rev-vdW-DF2 predicts that CH₃C(CH₃)CH₃ on Ru(10-11) has a shortest bond from adsorbate C to surface Ru of 2.16 Å and a longest C-C bond length within the adsorbate of 1.53 Å.